Calculated properties

formula	space group	method	remark	formation energy [eV/atom]
Ag3BiSe4	#215	WC	-	-0.03
W2GaC	#160	LAK	doubtful: it includes the strain energy of another functional's geometry	0.19
TaWMo2P4	#42	HSE	-	-0.75
Ti2SnN	P63/mmc	MACE-MPA-0 (machine-learned potential)	-	-1.13